According to LDA against the same structure, PdReZr2 (space group Fm-3m) (compare: structure) has a relative energy ΔE_LDA with respect to the trial's reported lower-energy structure of 41 meV atom⁻¹.
At the LDA against the same structure level, cubic barium metatitanate (space group Pm-3m) (compare: structure) shows a relative energy ΔE_LDA with respect to the trial's reported lower-energy structure of 2 meV atom⁻¹.